CaH4Se2Br2 in C2/m by HSE06 -> formation energy per atom -0.72 eV per atom
Y-Co-In compound YCoIn2 in Cmcm by AM05 -> formation energy per atom -0.30 eV per atom
In3AlAs3Sb in Pmm2 by optB88-vdW (remark: doubtful: it includes the strain energy of another functional's geometry) -> formation energy per atom -0.23 eV per atom
AgGaSnO4 (silver gallium tin oxide) in I-4 by RPA@r2SCAN -> formation energy per atom -1.40 eV per atom
HgSnZn2Te4 (mercury tin zinc telluride) in I-4 by BEEF-vdW -> formation energy per atom -0.23 eV per atom
Ti4AuZnC2 (titanium gold zinc carbide) in P-6m2 by MS2 -> formation energy per atom -0.64 eV per atom
Hf2SiS6 in P-31m by rev-vdW-DF2 -> formation energy per atom -1.29 eV per atom
Ca4Zn3CdSi4 (calcium zinc cadmium silicide) in Imm2 by r2SCAN -> formation energy per atom -0.49 eV per atom
Pb3HgSn2Te6 (lead mercury tin telluride) in Amm2 by r2SCAN+SOC (remark: doubtful: it includes the strain energy of another functional's geometry) -> formation energy per atom -0.29 eV per atom
Mg4Cu2In in R-3m by HSE06 (remark: doubtful: it includes the strain energy of another functional's geometry) -> formation energy per atom -0.04 eV per atom
Au-Ca-Bi compound AuCaBi in F-43m by SCAN -> formation energy per atom -0.91 eV per atom
Pd-Pt-Sn compound Pd3PtSn4 in Pm by GAM (remark: doubtful: it includes the strain energy of another functional's geometry) -> formation energy per atom -0.38 eV per atom
Mg2PbSiBi4 in I-4 by r2SCAN -> formation energy per atom 0.05 eV per atom
Ga5AlP2Sb4 in P3m1 by PET-OMAD-S (machine-learned potential) -> formation energy per atom -0.15 eV per atom
SrCa3Te4 in Cmmm by r2SCAN -> formation energy per atom -1.95 eV per atom
Zn2SiO4 in I-42m by vdW-DF -> formation energy per atom -2.23 eV per atom; vs lab value: Zn2SiO4 (R-3): formation enthalpy = -1636.7 kJ/mol (298 K)